Relaxed structures from a DFT study of interstitial Cu at the P core of the 90° Shockley partial in InP (F-43m)

They can include metastable forms and reference structures, such as a clean host or a free molecule. Learned potentials proposed many of the starting structures, and made any amorphous part.

The defect in the dipole's cell (CuIn288P288, charge -1), relaxed in r2SCAN:
577
Lattice="20.4103 -20.5032 0.021 22.9027 20.5032 -0.0398 0 0 16.707" pbc="T T T"
P 11.417 -10.661 0.011
P 25.871 -10.653 0.005
In 21.092 -9.825 0.008
In 28.276 -9.818 0.003
P 21.14 -7.264 0.014
P 28.304 -7.265 0.018
In 8.948 -6.368 0.011
In 16.333 -6.398 0.001
In 23.553 -6.405 0.017
In 30.711 -6.441 0.036
P 30.781 -3.877 0.027
P 8.848 -3.813 0.012
P 16.48 -3.844 0.002
P 23.707 -3.842 0.022
In 18.925 -2.991 0.014
In 26.125 -2.978 0.03
P 19.345 -0.455 0.012
P 26.727 -0.442 0.019
In 8.18 0.405 0.035
In 21.742 0.446 0
P 22.063 2.992 0.014
P 14.992 3.104 -0.007
In 17.366 3.9 0.011
In 24.475 3.883 0.015
P 17.435 6.441 0.012
P 24.594 6.433 0.008
P 31.886 6.383 0.011
In 12.65 7.251 -0.017
In 19.824 7.285 0.006
In 27.023 7.264 0.015
In 34.313 7.26 -0.025
P 12.641 9.792 0
P 19.838 9.833 0.001
P 27.051 9.826 -0.004
In 15.046 10.597 0.015
In 22.231 10.698 -0.01
In 29.471 10.683 -0.001
P 15.021 13.135 0.042
P 29.438 13.246 -0.023
P 22.181 13.254 -0.027
In 24.585 14.108 -0.029
P 3.534 -0.441 0.06
In 31.89 3.809 0.057
In 33.196 -3.123 0.214
In 14.524 0.594 0.211
P 33.975 -0.649 0.693
In 12.039 0.596 1.475
P 36.006 -0.654 1.651
P 12.747 -3.721 1.931
In 12.668 -6.3 2.029
In 36.536 -3.161 2.039
In 40.85 0.444 2.017
P 11.415 3.04 2.022
In 35.566 3.748 2.043
In 6.75 3.898 2.033
In 9.061 7.285 2.038
P 20.838 16.641 2.035
In 23.223 17.511 2.034
P 22.845 20.057 2.032
P 17.62 -17.509 2.07
In 20.029 -16.65 2.084
P 19.911 -14.095 2.088
P 27.079 -14.059 2.072
In 15.039 -13.258 2.087
In 22.317 -13.241 2.092
P 15.04 -10.68 2.088
P 22.288 -10.684 2.094
P 29.442 -10.678 2.09
In 31.849 -9.886 2.104
In 10.213 -9.766 2.107
In 17.467 -9.824 2.095
In 24.688 -9.82 2.099
P 31.831 -7.35 2.123
P 17.517 -7.258 2.104
P 24.729 -7.265 2.103
P 10.228 -7.179 2.097
In 19.945 -6.41 2.104
In 27.133 -6.419 2.111
P 27.26 -3.86 2.119
P 5.221 -3.817 2.097
P 20.095 -3.849 2.113
In 22.528 -2.999 2.108
In 7.643 -2.914 2.138
In 15.272 -2.932 2.067
P 30.135 -0.481 2.057
P 15.89 -0.445 2.126
P 22.897 -0.443 2.092
In 4.781 0.431 2.127
In 18.258 0.425 2.123
In 25.27 0.502 2.097
P 4.388 2.977 2.067
P 18.499 2.98 2.097
P 25.699 3.017 2.092
In 28.187 3.788 2.107
In 13.778 3.94 2.057
In 20.889 3.857 2.105
P 35.521 6.341 2.05
P 20.999 6.412 2.095
P 28.245 6.369 2.089
P 13.835 6.473 2.091
In 30.679 7.231 2.12
In 16.24 7.259 2.102
In 23.398 7.288 2.097
P 16.242 9.801 2.113
P 23.433 9.845 2.082
P 30.703 9.816 2.085
In 18.63 10.661 2.09
In 25.845 10.7 2.08
P 18.583 13.211 2.077
P 25.809 13.261 2.063
In 20.966 14.087 2.063
In 28.226 14.127 2.068
In 34.24 -6.602 2.173
In 29.69 -3.043 2.152
Cu 27.811 -0.431 2.177
P 33.064 2.966 2.183
P 34.22 -4.087 2.282
P 7.234 -0.376 2.253
In 32.659 0.466 2.542
P 12.309 -0.423 3.861
In 37.051 0.399 3.94
P 39.559 -0.439 4.022
In 11.638 -2.888 4.09
In 1.131 0.433 4.14
P 14.916 2.968 4.129
P 36.835 2.953 4.118
P 7.869 3.105 4.144
In 39.271 3.823 4.113
In 10.259 3.942 4.12
P 10.252 6.482 4.128
P 29.507 13.311 4.149
In 24.572 14.094 4.148
P 24.437 16.648 4.128
In 19.63 17.527 4.107
P 21.226 -17.519 4.17
In 23.625 -16.658 4.179
P 16.271 -14.114 4.17
P 23.507 -14.104 4.18
In 18.691 -13.255 4.176
In 25.902 -13.243 4.178
P 11.421 -10.677 4.186
P 18.675 -10.693 4.178
P 25.861 -10.691 4.186
In 13.833 -9.768 4.167
In 21.089 -9.837 4.183
In 28.258 -9.849 4.185
P 21.141 -7.277 4.186
P 28.263 -7.309 4.202
P 13.857 -7.184 4.15
In 30.66 -6.495 4.214
In 16.307 -6.369 4.187
In 23.55 -6.412 4.192
In 9.027 -6.24 4.188
P 23.694 -3.856 4.195
P 37.7 -3.906 4.168
P 16.423 -3.806 4.198
P 9.062 -3.634 4.195
In 3.936 -2.99 4.175
In 18.889 -2.973 4.193
In 26.106 -2.997 4.215
P 3.536 -0.448 4.169
P 26.544 -0.447 4.163
In 14.704 0.397 4.203
In 21.75 0.439 4.212
P 22.081 2.987 4.183
P 29.393 2.982 4.225
In 17.304 3.826 4.178
In 24.496 3.873 4.19
P 17.405 6.383 4.188
P 24.612 6.431 4.177
P 31.888 6.356 4.226
In 19.798 7.248 4.183
In 34.314 7.238 4.151
In 12.649 7.29 4.178
In 27.04 7.275 4.17
P 12.638 9.827 4.182
P 19.824 9.803 4.174
P 27.079 9.846 4.16
In 15.049 10.61 4.212
In 22.218 10.679 4.171
In 29.502 10.728 4.166
P 15.023 13.143 4.249
P 22.171 13.235 4.152
In 17.385 14.045 4.167
P 30.712 -3.977 4.251
In 33.09 -3.079 4.327
P 19.332 -0.439 4.251
In 31.887 3.771 4.319
In 29.125 0.432 4.397
In 8.357 0.588 4.382
P 32.568 -0.676 4.711
In 10.839 0.589 5.658
P 36.232 -0.498 6.144
In 40.803 0.424 6.124
P 17.593 -17.523 6.244
P 11.426 3.037 6.182
In 13.817 3.855 6.233
P 13.831 6.41 6.246
P 35.549 6.384 6.239
In 9.064 7.283 6.229
In 25.843 10.68 6.247
P 18.589 13.197 6.247
P 25.801 13.24 6.232
In 20.965 14.095 6.235
In 28.215 14.102 6.23
P 20.831 16.653 6.202
In 23.218 17.523 6.211
P 22.844 20.073 6.179
In 20.01 -16.666 6.255
P 19.9 -14.107 6.266
P 27.08 -14.064 6.279
In 22.309 -13.251 6.269
In 15.06 -13.235 6.257
P 15.047 -10.665 6.251
P 22.279 -10.692 6.274
P 29.45 -10.676 6.273
In 31.852 -9.861 6.292
In 10.214 -9.771 6.274
In 17.473 -9.823 6.263
In 24.679 -9.822 6.27
P 17.523 -7.262 6.26
P 24.716 -7.269 6.284
P 31.842 -7.327 6.303
P 10.227 -7.183 6.273
In 34.233 -6.511 6.349
In 19.948 -6.413 6.271
In 27.118 -6.412 6.289
In 12.667 -6.304 6.263
P 20.094 -3.857 6.268
P 27.234 -3.864 6.309
P 5.201 -3.848 6.252
P 12.735 -3.721 6.271
In 22.519 -2.989 6.277
In 36.513 -3.045 6.253
In 7.611 -2.923 6.26
In 15.24 -2.918 6.309
In 29.611 -2.928 6.3
P 6.99 -0.436 6.313
P 22.941 -0.448 6.264
In 4.624 0.425 6.289
In 18.101 0.426 6.329
In 25.344 0.474 6.277
P 4.379 2.983 6.253
P 18.479 2.969 6.269
P 25.7 3.01 6.27
In 20.885 3.836 6.27
In 35.609 3.813 6.256
In 6.752 3.89 6.259
In 28.154 3.862 6.299
P 20.998 6.396 6.267
P 28.231 6.424 6.272
In 16.227 7.239 6.278
In 23.401 7.267 6.267
In 30.668 7.259 6.296
P 16.241 9.785 6.296
P 23.431 9.826 6.255
P 30.7 9.836 6.261
In 18.631 10.647 6.262
P 34.195 -3.981 6.424
P 30.205 -0.485 6.437
P 15.643 -0.381 6.428
P 33.203 2.891 6.401
In 33.849 0.369 6.587
P 10.571 -0.438 8.032
In 37.392 0.411 8.178
P 21.215 -17.523 8.345
In 13.833 -9.812 8.346
P 13.887 -7.24 8.326
P 37.705 -3.938 8.325
In 3.964 -2.979 8.347
In 11.267 -2.906 8.262
P 39.775 -0.455 8.281
In 1.111 0.426 8.337
In 21.762 0.43 8.347
In 28.801 0.398 8.291
P 36.876 2.939 8.326
P 7.929 2.981 8.323
P 14.998 3.101 8.345
In 10.288 3.894 8.281
In 39.284 3.851 8.307
P 10.251 6.441 8.308
In 34.286 7.228 8.327
In 12.652 7.25 8.332
P 12.645 9.79 8.341
P 27.049 9.831 8.345
In 22.235 10.692 8.342
P 22.183 13.248 8.323
P 29.438 13.245 8.329
In 17.389 14.022 8.334
In 24.585 14.104 8.319
P 24.457 16.66 8.296
In 19.643 17.492 8.305
In 23.611 -16.659 8.356
P 16.276 -14.093 8.351
P 23.509 -14.1 8.357
In 18.696 -13.243 8.355
In 25.892 -13.2 8.352
P 11.408 -10.684 8.365
P 18.669 -10.682 8.358
P 25.871 -10.653 8.359
In 21.084 -9.832 8.361
In 28.275 -9.812 8.357
P 21.123 -7.274 8.368
P 28.301 -7.263 8.372
In 8.948 -6.369 8.363
In 16.327 -6.405 8.354
In 23.532 -6.411 8.369
In 30.702 -6.423 8.383
P 16.475 -3.851 8.354
P 23.657 -3.856 8.379
P 30.768 -3.874 8.381
P 8.849 -3.814 8.364
In 18.92 -2.996 8.365
In 26.058 -2.973 8.371
P 19.355 -0.463 8.356
P 3.536 -0.441 8.41
P 26.372 -0.432 8.41
In 8.182 0.406 8.387
P 29.318 2.95 8.386
P 22.071 2.979 8.36
In 31.813 3.714 8.432
In 17.375 3.893 8.363
In 24.492 3.851 8.368
P 31.868 6.318 8.373
P 17.441 6.434 8.364
P 24.6 6.411 8.358
In 19.831 7.276 8.358
In 27.018 7.269 8.362
P 19.842 9.826 8.352
In 15.039 10.624 8.38
In 29.471 10.681 8.351
P 15.006 13.168 8.418
In 33.166 -3.079 8.573
In 14.537 0.59 8.563
P 33.908 -0.605 9.13
In 12.046 0.594 9.823
P 35.967 -0.633 10.041
P 12.748 -3.723 10.284
P 17.628 -17.507 10.422
In 20.035 -16.648 10.436
P 19.912 -14.094 10.44
P 27.08 -14.061 10.424
In 15.018 -13.276 10.439
In 22.318 -13.242 10.445
P 15.028 -10.695 10.441
P 22.284 -10.685 10.446
P 29.446 -10.681 10.439
In 31.859 -9.902 10.447
In 17.455 -9.833 10.448
P 31.844 -7.37 10.45
P 10.227 -7.181 10.449
In 12.668 -6.302 10.381
P 5.223 -3.816 10.448
In 36.505 -3.137 10.411
In 15.274 -2.934 10.421
P 29.945 -0.475 10.4
In 40.884 0.45 10.376
P 4.389 2.976 10.419
P 11.419 3.037 10.372
P 18.506 2.97 10.449
In 35.523 3.71 10.401
In 6.752 3.896 10.385
In 13.782 3.939 10.408
P 35.496 6.311 10.405
P 21.006 6.4 10.447
P 13.837 6.471 10.441
In 9.062 7.282 10.39
In 23.406 7.272 10.447
P 23.436 9.833 10.433
P 30.703 9.813 10.437
In 18.635 10.655 10.441
In 25.844 10.7 10.431
P 18.59 13.205 10.428
P 25.81 13.261 10.414
In 20.972 14.081 10.415
In 28.226 14.127 10.419
P 20.85 16.635 10.389
In 23.233 17.507 10.387
P 22.869 20.054 10.39
In 10.21 -9.77 10.457
In 24.684 -9.82 10.451
P 17.506 -7.267 10.459
P 24.718 -7.266 10.454
In 34.225 -6.541 10.549
In 19.932 -6.415 10.458
In 27.119 -6.412 10.454
P 20.074 -3.856 10.472
P 27.216 -3.856 10.453
In 22.496 -2.981 10.468
In 29.618 -3.02 10.455
In 7.645 -2.914 10.489
P 15.902 -0.448 10.48
P 22.835 -0.434 10.487
In 4.784 0.43 10.477
In 18.278 0.413 10.477
In 25.24 0.462 10.49
P 25.68 2.998 10.469
In 20.9 3.841 10.456
In 28.14 3.848 10.465
P 28.226 6.414 10.457
In 30.672 7.226 10.463
In 16.243 7.256 10.45
P 16.246 9.798 10.461
P 7.237 -0.376 10.605
P 33.013 2.863 10.566
P 34.162 -4.006 10.695
In 32.297 0.386 10.875
P 12.312 -0.422 12.212
In 37.101 0.423 12.258
In 11.639 -2.887 12.443
P 39.586 -0.437 12.373
P 21.229 -17.519 12.523
In 23.628 -16.66 12.532
P 16.273 -14.107 12.52
P 23.506 -14.107 12.533
In 18.693 -13.25 12.526
In 25.9 -13.251 12.53
P 11.415 -10.683 12.538
P 18.674 -10.69 12.53
P 25.853 -10.7 12.536
In 28.25 -9.871 12.532
In 13.828 -9.773 12.52
In 21.088 -9.835 12.534
P 21.137 -7.276 12.539
P 28.246 -7.331 12.541
P 13.854 -7.188 12.504
In 30.662 -6.598 12.543
In 16.303 -6.372 12.543
In 23.543 -6.406 12.54
In 9.027 -6.238 12.539
P 30.633 -4.078 12.522
P 37.709 -3.908 12.509
P 23.68 -3.85 12.547
P 9.063 -3.632 12.548
In 3.943 -2.991 12.528
In 26.086 -2.982 12.541
P 3.548 -0.448 12.524
In 1.148 0.434 12.496
In 28.812 0.427 12.452
P 14.917 2.968 12.482
P 36.849 2.967 12.462
P 7.87 3.104 12.497
In 17.308 3.819 12.526
In 39.285 3.835 12.46
In 10.261 3.939 12.471
P 17.408 6.376 12.535
P 24.608 6.426 12.541
P 10.253 6.48 12.48
In 19.801 7.241 12.531
In 34.301 7.23 12.5
In 12.651 7.285 12.53
In 27.026 7.298 12.536
P 12.64 9.822 12.534
P 19.829 9.796 12.524
P 27.074 9.864 12.521
In 22.222 10.673 12.519
In 29.5 10.734 12.514
P 22.178 13.23 12.503
P 29.507 13.315 12.501
In 17.395 14.041 12.516
In 24.577 14.092 12.501
P 24.445 16.646 12.481
In 19.641 17.525 12.455
P 16.418 -3.809 12.557
In 18.884 -2.975 12.557
P 19.318 -0.441 12.631
P 26.416 -0.431 12.577
In 14.707 0.396 12.554
In 21.735 0.438 12.606
P 22.073 2.985 12.554
P 29.341 2.952 12.565
In 24.489 3.865 12.552
P 31.872 6.343 12.577
In 15.05 10.606 12.554
P 15.031 13.143 12.587
In 8.358 0.587 12.735
In 31.843 3.757 12.65
In 32.931 -3.141 12.775
P 32.269 -0.647 13.383
In 10.84 0.587 14.011
P 30.228 -0.654 14.298
P 36.179 -0.502 14.405
In 40.824 0.431 14.472
P 11.425 3.036 14.536
P 20.843 16.65 14.547
P 22.857 20.073 14.532
P 17.601 -17.519 14.591
In 20.017 -16.663 14.608
P 19.902 -14.105 14.617
P 27.08 -14.066 14.633
In 22.31 -13.252 14.622
In 15.071 -13.225 14.61
P 15.051 -10.657 14.604
P 22.277 -10.693 14.625
P 29.448 -10.681 14.624
In 31.855 -9.88 14.649
In 10.214 -9.766 14.624
In 17.478 -9.817 14.618
In 24.677 -9.83 14.622
P 17.528 -7.257 14.615
P 24.709 -7.276 14.63
P 10.227 -7.179 14.626
In 19.954 -6.409 14.627
In 27.114 -6.447 14.635
In 12.666 -6.303 14.616
P 20.105 -3.853 14.629
P 27.196 -3.892 14.637
P 5.203 -3.847 14.608
P 12.732 -3.719 14.626
In 29.6 -3.141 14.607
In 36.513 -3.053 14.579
In 22.53 -2.983 14.642
In 7.612 -2.922 14.614
In 4.626 0.425 14.647
P 4.379 2.982 14.608
P 18.471 2.973 14.628
In 20.874 3.845 14.629
In 35.641 3.839 14.595
In 6.752 3.887 14.613
In 13.815 3.855 14.585
In 28.135 3.867 14.623
P 13.83 6.411 14.602
P 20.993 6.403 14.625
P 28.229 6.426 14.626
P 35.557 6.403 14.588
In 16.228 7.231 14.623
In 9.064 7.277 14.582
In 23.394 7.276 14.62
In 30.663 7.274 14.637
P 16.246 9.775 14.635
P 23.43 9.834 14.611
P 30.697 9.846 14.61
In 18.634 10.641 14.61
In 25.842 10.687 14.61
P 18.597 13.191 14.593
P 25.801 13.245 14.591
In 20.972 14.092 14.584
In 28.217 14.104 14.585
In 23.228 17.523 14.562
P 31.845 -7.343 14.657
In 34.241 -6.544 14.69
In 15.236 -2.918 14.666
P 6.992 -0.435 14.668
P 22.955 -0.442 14.668
In 18.082 0.431 14.694
In 25.362 0.474 14.704
P 33.224 2.932 14.731
P 25.69 3.014 14.654
P 34.201 -4.004 14.766
P 15.629 -0.38 14.787
In 33.888 0.448 15.03
P 10.569 -0.437 16.387
In 29.297 0.445 16.532
In 37.374 0.4 16.467
P 37.715 -3.942 16.647
In 11.264 -2.905 16.617
P 39.761 -0.456 16.605
In 10.287 3.894 16.635
In 19.651 17.491 16.642
P 21.214 -17.522 16.7
In 23.611 -16.659 16.711
P 16.282 -14.091 16.702
P 23.508 -14.099 16.711
In 18.701 -13.239 16.708
In 25.892 -13.201 16.705
P 18.676 -10.677 16.711
In 13.844 -9.798 16.7
P 13.892 -7.229 16.68
In 3.964 -2.978 16.703
In 1.109 0.426 16.697
P 36.884 2.935 16.663
P 7.928 2.981 16.679
P 29.414 2.992 16.677
In 39.293 3.85 16.655
P 10.249 6.441 16.664
In 17.395 14.015 16.677
P 24.456 16.663 16.654
